BaSrZr2O6 [I-42m] by PBEsol (remark: doubtful) -> directional harmonic mean hole mass ⟨1/mh*⟩⁻¹ 2.418 m₀
Mo2 Se1 Te7 W2 [Pm, no. 6] by LDA (remark: doubtful) -> directional harmonic mean hole mass ⟨1/mh*⟩⁻¹ 1.792 m₀
Ge1 Hf1 O8 Si1 Zr1 [I-4, no. 82] by PBE -> directional harmonic mean hole mass ⟨1/mh*⟩⁻¹ 1.552 m₀, highest Γ-point phonon frequency of the simulation cell 815.6 cm-1, ΔE_mix vs. I-4 HfZrGe2O8 and I-4 HfZrSi2O8 5.293 meV atom⁻¹
Cl6 Cs1 K1 Sn1 [F-43m, no. 216] by PBE+D3(BJ) (remark: doubtful) -> directional harmonic mean hole mass ⟨1/mh*⟩⁻¹ 1.872 m₀
cubic CsSnCl3 [Pm-3m] by PBEsol -> directional harmonic mean hole mass ⟨1/mh*⟩⁻¹ 0.065 m₀
Ge1 S4 Sn1, ultrathin sheet by SCAN -> directional harmonic mean hole mass ⟨1/mh*⟩⁻¹ 0.457 m₀
Se3 Te1 W2 [C2/m, no. 12], ultrathin sheet, layer count 2 by r2SCAN+D3(BJ) -> directional harmonic mean hole mass ⟨1/mh*⟩⁻¹ 0.423 m₀
Hf3 S4 Se4 Zr1 [Pm, no. 6] by PBE -> directional harmonic mean hole mass ⟨1/mh*⟩⁻¹ 0.729 m₀
AlCl3 (aluminium trichloride) [C2/m, no. 12] by r2SCAN+D4 -> directional harmonic mean hole mass ⟨1/mh*⟩⁻¹ 1.574 m₀
K1 Rb1 S3 [Cmc2_1, no. 36] by optB88-vdW -> directional harmonic mean hole mass ⟨1/mh*⟩⁻¹ 2.518 m₀
Ba1 Ca3 Cl4 F4 [I4mm, no. 107] by r2SCAN (remark: doubtful) -> directional harmonic mean hole mass ⟨1/mh*⟩⁻¹ 1.745 m₀
NaAg3Li4S4 [P-43m] by PBE -> directional harmonic mean hole mass ⟨1/mh*⟩⁻¹ 0.477 m₀, modulus of rigidity (Hill average) 17.22 GPa, VRH Young's modulus 46.05 GPa, highest Γ-point phonon frequency of the simulation cell 319.5 cm-1, ΔE_mix vs. F-43m NaLiS and F-43m AgLiS 2.042 meV atom⁻¹, Poisson's ratio (Voigt–Reuss–Hill average) 0.337
Cu3AgO2 [R-3m] by optB88-vdW -> directional harmonic mean hole mass ⟨1/mh*⟩⁻¹ 0.614 m₀, highest Γ-point phonon frequency of the simulation cell 607.6 cm-1
3R-molybdenum(IV) selenide [R3m, no. 160], ultrathin sheet, layer count 4 by r2SCAN+D3(BJ) -> directional harmonic mean hole mass ⟨1/mh*⟩⁻¹ 0.954 m₀
As1 Ca3 O8 P1 [R3m, no. 160] by PBE (remark: doubtful) -> directional harmonic mean hole mass ⟨1/mh*⟩⁻¹ 1.901 m₀
Cd5 S1 Se4 [R3m, no. 160] by PBE -> directional harmonic mean hole mass ⟨1/mh*⟩⁻¹ 0.168 m₀, modulus of rigidity (Hill average) 15.24 GPa, VRH Young's modulus 41.23 GPa, elastic stiffness coefficient c11 71.66 GPa, elastic stiffness coefficient c12 36.08 GPa
Hf1 Pt2 S6 [C2/m, no. 12] by PBE -> directional harmonic mean hole mass ⟨1/mh*⟩⁻¹ 1.064 m₀
Be2 Cd1 Te4 Zn1 [Cm, no. 8] by revPBE+D3 -> directional harmonic mean hole mass ⟨1/mh*⟩⁻¹ 0.303 m₀
Hf2TiS6 [C2/m], sheet, 2 layers by PBE -> directional harmonic mean hole mass ⟨1/mh*⟩⁻¹ 0.221 m₀
Bi3 O4 Sc1 Se2 [Amm2, no. 38] by r2SCAN -> directional harmonic mean hole mass ⟨1/mh*⟩⁻¹ 0.675 m₀
epsilon-indium(II) selenide, ultrathin sheet, 1 monolayer by PBE+D3(BJ) (remark: doubtful) -> directional harmonic mean hole mass ⟨1/mh*⟩⁻¹ 3.556 m₀
S1 Se7 Si1 Sn3 [P1, no. 1] by PBEsol (remark: doubtful) -> directional harmonic mean hole mass ⟨1/mh*⟩⁻¹ 0.646 m₀
H2 Mg4 O5 [P-3m1, no. 164], ultrathin sheet, layer count 2 by r2SCAN+rVV10 -> directional harmonic mean hole mass ⟨1/mh*⟩⁻¹ 0.798 m₀
InGaS2 [P63mc], sheet, 3 layers by r2SCAN+D4 -> directional harmonic mean hole mass ⟨1/mh*⟩⁻¹ 4.548 m₀
Hf3 S5 Se1 [Cm, no. 8], ultrathin sheet, layer count 2 by rVV10 -> directional harmonic mean hole mass ⟨1/mh*⟩⁻¹ 0.233 m₀
AlSe (aluminium monoselenide) [C2/m, no. 12], ultrathin sheet, layer count 5 by r2SCAN+D3(BJ) -> directional harmonic mean hole mass ⟨1/mh*⟩⁻¹ 0.746 m₀
K1 La1 O6 Ti2 [Fm-3m, no. 225] by PBE (remark: doubtful) -> directional harmonic mean hole mass ⟨1/mh*⟩⁻¹ 1.265 m₀
fluorite CdF2 [Fm-3m] by PBEsol -> directional harmonic mean hole mass ⟨1/mh*⟩⁻¹ 2.739 m₀
B2 Ba1 O7 Sc2 [R32, no. 155] by r2SCAN -> directional harmonic mean hole mass ⟨1/mh*⟩⁻¹ 2.475 m₀, highest Γ-point phonon frequency of the simulation cell 1241 cm-1
PtS2 (platinum disulphide) [P-3m1, no. 164], ultrathin sheet, layer count 5 by rev-vdW-DF2 -> directional harmonic mean hole mass ⟨1/mh*⟩⁻¹ 1.723 m₀
tetragonal thallium indium selenide by PBE -> directional harmonic mean hole mass ⟨1/mh*⟩⁻¹ 0.552 m₀
Se3 Sr4 Te1 [Pm-3m, no. 221] by PBE -> directional harmonic mean hole mass ⟨1/mh*⟩⁻¹ 0.373 m₀, modulus of rigidity (Hill average) 26.11 GPa, VRH Young's modulus 64.08 GPa, highest Γ-point phonon frequency of the simulation cell 157.7 cm-1, Poisson's ratio (Voigt–Reuss–Hill average) 0.227, aggregate compressional wave velocity VP 4.074 km s⁻¹